V_O near the a-La2O3/a-SiO2 interface, 1.2 Å into the amorphous SiO2 from interface 1, total charge 0, reaction: Si-Si + H2O → Si-OH + H-Si
functional: HSE06
remark: one path at one site in one model; a route with other bond changes is lower; not checked against measurements
apparent activation energy relative to the separated neutral site and gas-phase H2O: 1.65 eV

a regular Zn-O bond near the interface of amorphous HfO2 on amorphous InGaZn4O7, 1.9 Å into the amorphous InGaZn4O7 from interface 2, total charge 0, reaction: Zn-O + H2O → Zn-OH + H-O
functional: r2SCAN+rVV10
remark: one path at one site in one model; the top is that of the reactants' approach, before the bond breaks; not checked against measurements
apparent activation energy relative to the separated neutral site and gas-phase H2O: 0.00 eV